the reaction NH2* → NH* + H* on Rh(111); r2SCAN+rVV10//rev-vdW-DF2 (remark: the same calculation in rev-vdW-DF2 missed its lab check; the slab's lower magnetic state isn't used); activation energy from the adsorbed reactant: 0.91 eV